Computed values

Crystal	System	Method	Remark	Lower bound on the TS imaginary frequency [cm⁻¹]
hydroxylated (101) surface of α-cristobalite SiO2, 4.9 OH nm⁻², all single silanols	reaction O-HfCl3* + H2O + H2O → O-HfCl2(OH)* + HCl + H2O (co-reactant's ligand exchange; following O-H* + HfCl4 → O-HfCl3* + HCl; the grafted Hf is bonded to one O and one OH of the surface), surface supercell of 1.63 nm²	r²SCAN+rVV10	the saddle may be that of another motion	39